| Crystal | Space group | Case | Theory | Remark | Result |
|---|---|---|---|---|---|
| amorphous indium zinc oxide with an atomic In:Zn ratio of 5:1 | - | In atom (bonded to 6 O; 3.73 Å from the defect) at an O vacancy (charge +2; the missing O was bonded to 1 In and 2 Zn; nearest metals In at 2.2 Å, Zn at 2.3 Å, Zn at 2.5 Å, In at 3.2 Å and In at 3.7 Å) | r²SCAN | not checked against measurements; a learned potential made the glass; without the cell's charged background, about 0.2 eV higher per unit of positive charge; with the core hole its sign may differ | initial-state contribution to the In 1s binding energy shift from the average over In atoms in the defect-free film 0.20 eV; initial-state contribution to the In 1s binding energy shift, referenced to the same atom with no defect present 0.11 eV |
| amorphous indium zinc oxide with an atomic In:Zn ratio of 1:5 | - | Zn atom (bonded to 4 O; 3.98 Å from the defect) at interstitial H (charge +1; as a hydroxyl; nearest metals Zn at 2.4 Å, Zn at 2.4 Å, Zn at 2.6 Å, Zn at 2.6 Å and In at 2.7 Å) | HSE06 on r²SCAN geometries | such values missed their lab check; a learned potential made the glass | C_Q (e²qQ/h) of ⁶⁷Zn 13.5 MHz |
| cubic Y2O3 | - | Zn at the Y position, Y site, CN = 6 (O), d_avg = 2.28 Å, M = 2 μB (q = +1), 1 μB (q = 0) | HISS | the same atoms are lower as another defect; the host also self-traps holes; such barriers missed their lab check, and real ones can be far lower | Marcus barrier for hole capture in charge state 0 0.00 eV |
| amorphous gallium zinc oxide with an atomic Ga:Zn ratio of 2:1 | - | H atom (neighbours Ga at 1.65 Å (which has 4 O), Zn at 1.68 Å (3 O); nearest O at 2.63 and 2.65 Å) at an O vacancy holding two H (charge +2; as one H on metal and a hydroxyl; the missing O was bonded to 2 Ga and 1 Zn; nearest metals Zn at 1.7 Å, Ga at 1.8 Å, Ga at 3.1 Å, Ga at 3.3 Å and Ga at 3.3 Å) | LAK on r²SCAN geometries | such values missed their lab check, which had only other elements; a learned potential made the glass; includes a lasting rearrangement of the glass | ²H quadrupole coupling C_Q (eQV_zz/h) 0.085 MHz; asymmetry parameter η of the electric field gradient tensor 0.28 |
| Mg1 O1 | - | Rh at the Mg position, charge +2, spin 1/2, about D4h symmetry, nucleus: O with 1 Rh at 2.04 Å and 5 Mg at 2.13 to 2.22 Å, 2.04 Å from the atom with the most spin, mean of 2 alike | PBEsol on HSE06 geometries | - | isotropic hyperfine parameter a for ¹⁷O -0.66 MHz; A_dip(¹⁷O) (A∥ = A_iso + 2A_dip) 0.36 MHz; ¹⁷O NQCC -5.79 MHz; site spin magnetisation (Voronoi-cell integration) -0.007 electrons |
| quartz (SiO2) | P3221 | K in an interstitial position, charge 0, spin 1/2, about C1 symmetry, nucleus: O with 2 Si at 1.60 to 1.61 Å, 3.59 Å from the atom with the most spin, mean of 2 alike | HSE06 | this charge is never the stable one | ¹⁷O principal hyperfine coupling constant (smallest in magnitude) -13.1 MHz; ¹⁷O A-tensor eigenvalue of intermediate magnitude -13.2 MHz; ¹⁷O HFC principal value Aii (greatest in magnitude) -16.9 MHz; core-polarization contribution to the ¹⁷O isotropic hyperfine coupling constant 0.55 MHz |
| amorphous In-Zn oxide (In:Zn = 2:1) | - | O atom (bonded to 1 In and 2 Zn; 1.97 Å from the defect) at interstitial H (charge +1; as a hydroxyl; nearest metals Zn at 2.4 Å, In at 2.5 Å, Zn at 2.5 Å, In at 2.9 Å and Zn at 3.1 Å) | HSE06 on r²SCAN geometries | such values missed their lab check; a learned potential made the glass | electric quadrupole coupling constant C_Q of the O-17 nucleus 4.39 MHz |
| F-covered Cu(100) at a coverage of 1.0 F atoms/nm², starting from the clean surface | - | reaction F(g) → F(surface), surface area of 1.01 nm² per cell | rev-vdW-DF2//r²SCAN+rVV10 | r2SCAN+rVV10 missed its lab check | mean energy of reaction for building up this coverage from zero -4.15 eV |